Calculated properties

| formula | space group | system | theory | remark | result |
|---|---|---|---|---|---|
| C10H8BCl2N2 | P-1, triclinic | - | HISS | - | calculated lowest direct band-gap energy E_dir 0.356 eV |
| MoNb2Al | Fm-3m, cubic | - | PET-OMat-S (machine-learned potential) | - | volume per atom 17.0 Å3/atom |
| AlMo4GeC2 | P-6m2, hexagonal | +2.4% (10-10) biaxial strain | LDA | - | density of states within about 0.2 eV of the Fermi energy 0.610 states/eV per atom |
| AuMgSrSi2 | I-4m2, tetragonal | - | r2SCAN+rVV10 | - | density of states within about 0.2 eV of the Fermi energy 0.223 states/eV per atom |
| CuMnZr2 | P4/mmm, tetragonal | ordered, space group P4/mmm, 67% unlike pairs | r²SCAN | - | volume per atom 16.6 Å3/atom |
| B2 AgSc | Pm-3m | - | GGA-PBEsol | without LO-TO splitting | highest Γ-point phonon frequency 168 cm^-1 |
| Ru4Ti3Mg | R-3m, rhombohedral | in the MgTi3Fe4 lattice | GGA-PBEsol | - | C33 492.9 GPa; C44 138.2 GPa; νH 0.328; longitudinal acoustic velocity (polycrystalline average) 7.387 km/s; polycrystalline shear wave velocity 3.734 km/s; elastic Debye temperature θD 536.3 K |
| bismuth diselenide | C2/m, monoclinic | - | LDA | - | calculated bandgap energy 0.61 eV |
| Rb2AgYF6 | Fm-3m | - | HSE | - | heat of formation -3.10 eV atom⁻¹ |
| PdPtRhCr | P4mm, tetragonal | - | MACE-MPA-0 (machine-learned potential) | - | heat of formation -0.15 eV atom⁻¹ |
| K2Sn4SeS7 | P1 | +3% biaxial strain in the (010) plane | revPBE0 | - | calculated lowest direct band-gap energy E_dir 3.557 eV |
| Pt3PdGe8 | Pm-3m, cubic | - | SevenNet-l3i5 (machine-learned potential) | - | compression modulus 94 GPa |
| AlMn3Te6 | Pm, monoclinic | - | SevenNet-0 (machine-learned potential) | - | volume per atom 30.0 Å3/atom |
| SnTa2S4Se2 | P3m1, trigonal | - | r2SCAN+D3(BJ) | - | D_calc 6.461 g/cm3; average nearest-neighbor distance 2.554 angstrom; a-axis lattice constant 3.443 angstrom; c 19.19 angstrom; average distance from the Sn site to its 6 nearest neighbors 2.666 angstrom |
| Al5Mn2V | I4/mmm, tetragonal | - | GGA-PBEsol | - | density of states within about 0.2 eV of the Fermi energy 0.438 states/eV per atom; spin polarization around the Fermi energy -42.16 %; highest spin magnetic moment among all atomic sites 2.138 Bohr magnetons |
| ordered Mg0.5Zn0.5Pt3 | Fm-3m, cubic | -0.8% (111) biaxial strain | PET-OMAD-S (machine-learned potential) | - | volume per atom 14.6 Å3/atom |
| In2Ag3 | C2/m, monoclinic | - | r²SCAN | - | volume per atom 20.7 Å3/atom |
| Lu3O4At | P4/mmm, tetragonal | - | r²SCAN | - | calculated lowest direct band-gap energy E_dir 1.817 eV |
| InScGe2O7 | C2/m | - | GGA-PBEsol | - | heat of formation -2.18 eV atom⁻¹ |
| Cu2BeGeS4 | I-4, tetragonal | - | GGA-PBEsol | - | E_onset (α = 10 μm⁻¹) 1.656 eV; reflectance (589 nm) 29.32 %; refractive index at 589 nm 2.845; 589 nm extinction coefficient 1.147; refractive index at 193 nm 2.464; 193 nm extinction coefficient 1.711 |
| Sn4Se3Te | - | sheet, on the lattice of Ge4Se3Te | HSEsol | doubtful: the cells may differ in a second way, such as a distortion that only some of them made, so their differences needn't come from the stated change | calculated bandgap energy 0.53 eV |
| GeCPb6 | Cmm2, orthorhombic | - | HSE | - | calculated bandgap energy 0.00 eV |
| Sn6SiO8 | F-43m, cubic | - | GGA-PBEsol | - | average electron effective mass 0.45 m_0 |
| ordered In0.875Ga0.125P0.625Sb0.375 | R3m, rhombohedral | +0.75% (0001) biaxial strain | GGA-PBEsol | - | volume per atom 28.2 Å3/atom |